1. VMoTaO<sub>6</sub> (P-42<sub>1</sub>m, #113): MACE-MPA-0 (machine-learned potential) (remark: doubtful: it relaxed to a cell whose proportions differ from the given one's by over 8%) lowest zone-center optical phonon frequency (negative if imaginary) 81.44 cm⁻¹
2. NaPoSe<sub>2</sub> (I4<sub>1</sub>/amd, #141): PET-MAD-S 1.6 (machine-learned potential) lowest zone-center optical phonon frequency (negative if imaginary) 54.05 cm⁻¹
3. AuAsTe (Cm, #8): PBEsol lowest zone-center optical phonon frequency (negative if imaginary) 85.25 cm⁻¹
4. Mg<sub>4</sub>La<sub>2</sub>PtCu (Amm2, #38): PBEsol lowest zone-center optical phonon frequency (negative if imaginary) 67.76 cm⁻¹
5. InCrO3 (R-3): PBEsol lowest zone-center optical phonon frequency (negative if imaginary) 136.6 cm⁻¹
6. HgZn4Te5 (I-4m2): PET-MAD-S 1.6+D3(BJ) (machine-learned potential) lowest zone-center optical phonon frequency (negative if imaginary) 27.63 cm⁻¹
7. HfCo<sub>4</sub>As<sub>2</sub> (P4<sub>2</sub>/mnm, #136): PBEsol lowest zone-center optical phonon frequency (negative if imaginary) 83.91 cm⁻¹
8. Mn<sub>4</sub>NiAuN<sub>2</sub> (P-6m2, #187): PBEsol lowest zone-center optical phonon frequency (negative if imaginary) 69.09 cm⁻¹
9. Pd<sub>2</sub>Zn<sub>5</sub> (P4/mbm, #127): PBEsol lowest zone-center optical phonon frequency (negative if imaginary) 46.61 cm⁻¹
10. Ta<sub>5</sub>Mo<sub>2</sub> (C2/m, #12): PET-OMat-S (machine-learned potential) lowest zone-center optical phonon frequency (negative if imaginary) 89.48 cm⁻¹
11. YGa<sub>4</sub> (Imma, #74): PBEsol lowest zone-center optical phonon frequency (negative if imaginary) 63.58 cm⁻¹
12. LaCuZnGa2 (I-4m2): PBEsol lowest zone-center optical phonon frequency (negative if imaginary) 51.57 cm⁻¹
13. Rh<sub>4</sub>PdGa<sub>5</sub> (P4/mmm, #123): PBEsol lowest zone-center optical phonon frequency (negative if imaginary) 47.04 cm⁻¹
14. Au<sub>2</sub>SnSb (R3m, #160): PBEsol lowest zone-center optical phonon frequency (negative if imaginary) 65.08 cm⁻¹
15. Rh6CuAl5 (Cmmm): PBEsol lowest zone-center optical phonon frequency (negative if imaginary) 111.7 cm⁻¹
16. Ti<sub>2</sub>MoNi (P4/mmm, #123): PBEsol lowest zone-center optical phonon frequency (negative if imaginary) 114.6 cm⁻¹
17. Ba<sub>2</sub>PI (R-3m, #166): MACE-MPA-0 (machine-learned potential) lowest zone-center optical phonon frequency (negative if imaginary) 52.64 cm⁻¹
18. VNbO4 (Pmma): PBEsol lowest zone-center optical phonon frequency (negative if imaginary) 29.01 cm⁻¹
19. CoPt<sub>3</sub>Ni<sub>2</sub> (Cmmm, #65): EAM (force field) lowest zone-center optical phonon frequency (negative if imaginary) 71.96 cm⁻¹
20. Cs<sub>2</sub>SnZn<sub>2</sub>Te<sub>4</sub> (C2/m, #12): PBEsol lowest zone-center optical phonon frequency (negative if imaginary) 39.29 cm⁻¹
21. WMo4S4Se6 (Cm): MACE-MPA-0+D3(BJ) (machine-learned potential) lowest zone-center optical phonon frequency (negative if imaginary) 50.58 cm⁻¹
22. CaLa<sub>2</sub>Pt<sub>2</sub> (P4/mbm, #127): MACE-MPA-0 (machine-learned potential) lowest zone-center optical phonon frequency (negative if imaginary) 40.70 cm⁻¹
23. Co<sub>6</sub>Ni<sub>3</sub>Cu (Amm2, #38): SevenNet-0 (machine-learned potential) lowest zone-center optical phonon frequency (negative if imaginary) 122.6 cm⁻¹
24. SrLaGa<sub>2</sub> (P2<sub>1</sub>/m, #11): MACE-MPA-0 (machine-learned potential) lowest zone-center optical phonon frequency (negative if imaginary) 52.64 cm⁻¹